Computed values

| crystal | space group | case | theory | result |
|---|---|---|---|---|
| BaMg2BiSb | Pnma | - | r2SCAN | modulus of rigidity 20 GPa; modulus of elasticity 51 GPa |
| Li3ScTi4Co2Ni3Ge5 | C2 | temperature: 600, bands: hse06, carriers: holes, doping: 21 | AMSET (r2SCAN's bands fitted to HSE06's, with spin-orbit coupling) | AMSET-calculated thermoelectric power for 10²¹ holes/cm³ at 600 K 192 μV K⁻¹; maximum p-type power factor at 600 K from AMSET 119.0 μW/(cm K²); p-type PF_max (AMSET, best axis, 600 K) 138.7 μW/(cm K²); AMSET peak σS² along the most favorable axis divided by σS² along the least favorable axis at equal p-type doping and 600 K 1.3; maximum p-type thermoelectric figure of merit at 600 K (assumed κL) 2.45 |
| Zn4Sb2Te3 | P21212 | (001) face | r2SCAN+rVV10 | E_surf 0.50 J m⁻² |
| ReIrSi3 | Pbcn | temperature: 300 | r2SCAN | lattice thermal conductivity along the most conductive direction at 300 K (BTE, r2SCAN) 4.88 W/(m·K); average lattice thermal conductivity κL at 300 K without isotope scattering (Boltzmann transport equation, r2SCAN) 4.50 W/(m·K); proportion of heat-carrying phonon scattering due to four-phonon interactions in an r2SCAN BTE calculation at 300 K 10.0 %; r2SCAN BTE mean free path Λ50 at 50% thermal conductivity accumulation at 300 K 42.5 nm; κ_lat along the a axis at 300 K from the phonon Boltzmann equation in r2SCAN 3.90 W/(m·K); component of the lattice thermal conductivity tensor along b at 300 K (DFT-r2SCAN, BTE) 4.57 W/(m·K) |
| SrTl4Te | Cmcm | - | PBEsol | net spin moment 0.00 μB/atom |
| NaLa2BiSeS | R3m | - | rev-vdW-DF2 | calculated electronic band gap 0.69 eV |
| HfOS | I4/m | carriers: electrons | HSE06 with spin-orbit coupling where it matters, at 300 K | conduction-band DOS effective mass from HSE06 1.73 mₑ |
| CdInPS | R3m | - | r2SCAN | theoretical density 4.71 g/cc; energy relative to competing phases 12 meV/atom; E_coh 3.03 eV atom⁻¹ |
| rock-salt AlP | - | (311) face | r2SCAN | E_surf 0.48 J m⁻² |
| Ba6SrYb2Al6O18 | Pnnm | - | r2SCAN | cell volume per atom 15.9 A^3/atom |
| YZrN2 | P63/mmc | - | r2SCAN+rVV10 | second-largest principal plasma energy ħω_p as a fraction of the largest 1; solar absorptivity of a planar surface 61 %; visible light transmittance of a film 10 nm thick 51 %; −ε1/ε2 at 1064 nm 1.27; reflectance R at λ = 1064 nm 55 %; reflectance contrast between polarisations at 1064 nm 58 points |
| β-TeO2 | - | (001) face | r2SCAN+rVV10 | ionization energy 6.08 eV |